When TiMn2O6 [P-31m] is calculated with r²SCAN+U, the band gap pressure coefficient is 12.7 meV/GPa, the calculated bandgap volume deformation potential α_V is -3.06 eV, the calculated derivative of the smallest direct gap with respect to ln V is -3.29 eV, the fractional change in magnetic moment per fractional change in volume is 0.45 and the K is 241 GPa.
When ZnBa3Ge2O8 [P-3m1] is calculated with r²SCAN, the ab-plane hole mass is 4.3 m₀ and the hole mass parallel to the c-axis is 2.6 m₀.
When PrZn [Pm-3m] is calculated with r²SCAN, the reflectance at 450 nm is 54 %, the reflectance at 550 nm is 55 %, the reflectance at 633 nm is 56 % and the reflectance at 650 nm is 57 %.
When CuPt6Co [P4/mmm] is calculated with r²SCAN, the magnitude of the Co spin magnetic moment with spin-orbit coupling is 2.30 μ_B.
When Ni2ZnO4 [I4_1/amd] is calculated with r²SCAN+U, the principal EFG component V_zz at the Zn site is -1.07 ×10²¹ V/m², the quadrupole asymmetry parameter for zinc is 0.00, the magnitude of C_Q(Zn) is 3.17 MHz, the highest nuclear quadrupole resonance frequency of zinc is 0.951 MHz, the principal EFG component V_zz at the Ni site is -4.75 ×10²¹ V/m² and the quadrupole asymmetry parameter for nickel is 0.28.
When YTl2NaF6 [C2/m] is calculated with HSE, the calculated E_gap is 5.46 eV.
We ran r²SCAN+rVV10 on C12H17FN2O3 [P-1] and found that its formation energy is -0.34 eV per atom.
When YAgKBr6 [C2] is calculated with r²SCAN+rVV10, the closest Ag–Br contact distance is 2.62 Å, the closest Y–Br contact distance is 2.71 Å and the closest K–Br contact distance is 3.22 Å.
When BaMgPt2Ga [I-4m2] is calculated with r²SCAN, the B_0 is 81 GPa.
We ran r²SCAN+rVV10 on C4H14Br2N2O [C2/c] and found that its C 2p orbital occupancy per atom is 2.9, its barycentre of the filled part of the C 2p band referenced to the valence band edge E_v is -5.55 eV, its H 1s orbital occupancy per atom is 0.6, its barycentre of the filled part of the H 1s band referenced to the valence band edge E_v is -6.00 eV, its O 2p orbital occupancy per atom is 5.0 and its barycentre of the filled part of the O 2p band referenced to the valence band edge E_v is -3.66 eV.
We ran r²SCAN on Ti5Ta5Nb2 [P-1] and found that its formation energy is 0.06 eV per atom.
We ran r²SCAN on In2TiSc5 [Amm2] and found that its formation energy is -0.35 eV per atom.
When La3Rh2Au2Ge4 [Immm] is calculated with r²SCAN, the Fermi-level DOS projected onto La 5d orbitals (per eV per La atom) is 0.84, the Fermi-level DOS projected onto La 4f orbitals (per eV per La atom) is 0.093, the Fermi-level DOS projected onto Rh 4d orbitals (per eV per Rh atom) is 0.48, the Fermi-level DOS projected onto Au 5d orbitals (per eV per Au atom) is 0.085, the Fermi-level DOS projected onto Ge 4s orbitals (per eV per Ge atom) is 0.041 and the Fermi-level DOS projected onto Ge 4p orbitals (per eV per Ge atom) is 0.34.
We ran r²SCAN+rVV10 on K2Fr3H5 [C2/m] and found that its conduction-band effective mass is 0.46 m₀.
We ran r²SCAN on Sc3As2 [P4/m] (remark: metallic, and in good metals electrons carry most of the heat) and found that its K/G is 1.72, its longitudinal sound velocity is 5.74 km/s, its transverse elastic wave velocity v_t is 3.28 km/s, its average acoustic velocity is 3.65 km/s, its T_Debye is 396 K and its minimal lattice thermal conductivity (k_min) is 0.91 W/mK.
We ran r²SCAN+rVV10 on MgIn2Se4 [P-1] and found that its formation energy is -0.92 eV per atom.